Simulation summary

According to HISS, MgSnGe2O6 [C2/c] has a calculated lowest direct bandgap of 3.759 eV.

At the PBEsol level, P substituting for Se (site 1 of 4) in YSeF [P21/m] (6.25% P) shows a calculated largest gap near E$_{F}$ of 1.738 eV and a calculated energy gap between occupied and unoccupied states of 0.000 eV.

At the r2SCAN level, the (110) surface plane of Zn$_{5}$Pd$_{4}$Zr [P4/mmm] (8.7 Å film) shows a workfunction of 4.47 eV.

According to r2SCAN, a substitutional W impurity at the Sc site in FeZr$_{2}$Sc [Pnma] (12.5% W) has a N(E) within ~0.4 eV of E$_{F}$ of 1.040 states/eV per atom.